Computed values

Task: estimate the r2SCAN result for Si at the Ga position complexed with Mg at the Ga position in α-gallium nitride (charge 0, C1 symmetry, local vibrational mode: the 6th highest of 9, mostly of atoms other than the defect's Si, in a phonon gap).
Answer: share of the mode's kinetic energy (on an N 1.74 Å from the defect's Si) 0.28, share of the mode's kinetic energy (on an N 1.79 Å from the defect's Si, the higher in share of 2 such) 0.27, share of the mode's kinetic energy (on an N 1.78 Å from the defect's Si) 0.20, share of the mode's kinetic energy (on an N 1.79 Å from the defect's Si, the lower in share of 2 such) 0.08 and share of the mode's kinetic energy (on a nearby Mg) 0.05

Q: What does r2SCAN give for Sn at the Ga position complexed with C at the As position in zinc blende gallium arsenide [F-43m, cubic] (charge 0, C3v symmetry, local vibrational mode: the highest of 2, 2-fold degenerate)?
A: The share of the mode's kinetic energy (on the defect's C) is 0.94.

Q: What does r2SCAN give for Mg on Si's site next to interstitial C in 4H-SiC [P63mc] (4H polytype, charge -1, Cs symmetry, local vibrational mode: the only one, mainly a stretch of C-C)?
A: The share of the mode's kinetic energy (on the defect's C) is 0.50, the share of the mode's kinetic energy (on a C 1.28 Å from the defect's C) is 0.49 and the angle of the motion from the c axis (for the defect's C) is 85 degrees.

Task: estimate the r2SCAN result for Ge on Zr's site next to Si on Zr's site in monoclinic ZrO2 [P21/c] (charge -2, C1 symmetry, local vibrational mode: the 3rd highest of 3, mainly a stretch of O-Si) (remark: the structure may be metastable in r2SCAN).
Answer: share of the mode's kinetic energy (on an O 1.65 Å from the defect's Si) 0.59, share of the mode's kinetic energy (on the defect's Si) 0.21, share of the mode's kinetic energy (on an O 1.64 Å from the defect's Si) 0.09 and share of the mode's kinetic energy (on an O 1.68 Å from the defect's Si) 0.06

Q: What does r2SCAN give for a H interstitial defect in rhombohedral LAO (charge -1, Ci symmetry, local vibrational mode: the 3rd highest of 3)?
A: The share of the mode's kinetic energy (on the defect's H) is 0.92, the share of the mode's kinetic energy (on an O 2.10 Å from the defect's H, the higher in share of 2 such) is 0.03, the share of the mode's kinetic energy (on an O 2.10 Å from the defect's H, the lower in share of 2 such) is 0.03 and the angle of the motion from the c axis (for the defect's H) is 72 degrees.

Task: estimate the r2SCAN result for a H interstitial defect complexed with Ge at the Y position in cubic yttria (charge +2, C1 symmetry, local vibrational mode: the highest of 3 found about its light atoms, mainly a stretch of O-H).
Answer: share of the mode's kinetic energy (on the defect's H) 0.94, share of the mode's kinetic energy (on an O 0.99 Å from the defect's H) 0.06 and angle of the motion from a ⟨111⟩ direction (for the defect's H) 12 degrees

Task: estimate the r2SCAN result for a substitutional C impurity complexed with a substitutional Al impurity in diamond-cubic germanium (at the measured lattice, charge -1, C3v symmetry, local vibrational mode: the 4th highest of 4).
Answer: share of the mode's kinetic energy (on a Ge 2.09 Å from the defect's C, the 2nd highest in share of 3 such) 0.03, share of the mode's kinetic energy (on a Ge 2.09 Å from the defect's C, the 3rd highest in share of 3 such) 0.03 and angle of the motion from a ⟨111⟩ direction (for the defect's Al) 0 degrees

Q: What does r2SCAN give for an O interstitial defect complexed with an O interstitial defect in zinc blende Si0.5Ge0.5 (an ordered alloy, charge 0, Cs symmetry, local vibrational mode: the 2nd highest of 7, mainly a stretch of Si-O)?
A: The share of the mode's kinetic energy (on the other of the defect's two O) is 0.70, the share of the mode's kinetic energy (on a Si 1.61 Å from the defect's O) is 0.24, the share of the mode's kinetic energy (on one of the defect's two O) is 0.05 and the angle of the motion from a ⟨110⟩ direction (for the other of the defect's two O) is 17 degrees.